1. LaI2 in No. 139: r²SCAN+rVV10 σ_abs/V for a small spherical nanoparticle in water at λ = 400–700 nm 7.6 μm²/μm³, σ_abs/V for a small spherical nanoparticle in water at λ = 700–1350 nm 12 μm²/μm³
2. ZrPd2Au2 in C2/m: DFT-r2SCAN Fermi-level DOS projected onto Zr 4d orbitals (per eV per Zr atom) 0.86, Fermi-level DOS projected onto Pd 4d orbitals (per eV per Pd atom) 0.18, Fermi-level DOS projected onto Au 5d orbitals (per eV per Au atom) 0.071
3. Ba4FeNbO8 in P21/c: r²SCAN+U O 2p electron count per atom (filled states) 5.2, DOS-weighted average of E − E_VBM over occupied O 2p states -2.06 eV
4. TiCu2Zn in No. 216: DFT-r2SCAN calculated energy gap 0.00 eV
5. TaRhPt3 in No. 15: DFT-r2SCAN calculated energy gap 0.00 eV
6. CaMg2Ga6 in No. 191: DFT-r2SCAN σ_abs/V for a small spherical nanoparticle in water at λ = 400–700 nm 13 μm²/μm³, σ_abs/V for a small spherical nanoparticle in water at λ = 700–1350 nm 3.5 μm²/μm³
7. Rb3BrF2 in Immm: DFT-HSE06 calculated energy gap 5.80 eV
8. LaGaGe2 in No. 164: DFT-r2SCAN dip position in the reflection spectrum 530 nm, R at the reflectance dip 46 %
9. Ca3PtAl3Sn2 in No. 189: DFT-r2SCAN mean imaginary dielectric constant ε₂ due to interband transitions at wavelengths of 800 to 2500 nm 19
10. KSrF4 in No. 141: DFT-r2SCAN CIE 1976 lightness 61, colour parameter a* -5, CIE 1976 b* coordinate 11, CIELAB chroma C* 12
11. Y5Sc3S8 in No. 166: DFT-r2SCAN CIE 1976 lightness 88, colour parameter a* -3, CIE 1976 b* coordinate 36, CIELAB chroma C* 36
12. Y2FeIr4Si3 in P-4m2: DFT-r2SCAN (remark: metallic, and in good metals electrons carry most of the heat) bulk-to-shear modulus ratio 2.76, longitudinal sound velocity 5.08 km/s, shear sound velocity 2.51 km/s, average elastic wave velocity vm 2.82 km/s, Debye temperature θD 329 K, minimum lattice thermal conductivity κ_min 0.86 W/m·K
13. YPt3As in No. 107: DFT-r2SCAN Y 4d electron count per atom (filled states) 2.0, occupied Y 4d band centre relative to EF -3.24 eV, Pt 5d electron count per atom (filled states) 8.9, occupied Pt 5d band centre relative to EF -3.82 eV, As 4s electron count per atom (filled states) 1.6, occupied As 4s band centre relative to EF -12.92 eV
14. Ba3Al2P4 in C2/c: r²SCAN+rVV10 bulk-to-shear modulus ratio 2.20, longitudinal sound velocity 4.50 km/s, shear sound velocity 2.39 km/s, average elastic wave velocity vm 2.67 km/s, Debye temperature θD 263 K, minimum lattice thermal conductivity κ_min 0.57 W/m·K
15. MoCrAl in No. 107: DFT-r2SCAN calculated energy gap 0.00 eV
16. Ba4AuSn in No. 15: DFT-r2SCAN Fermi-level DOS including spin-orbit effects 0.71 per eV per atom